Simulation summary

crystal; symmetry; functional; remark; ΔE_mix vs. Cmc21 SbVO4 and Cmc21 SbTaO4 [meV atom⁻¹]
Sb2TaVO8; Cm; r²SCAN; doubtful: the cell and its end members may not have kept one structure; 13.65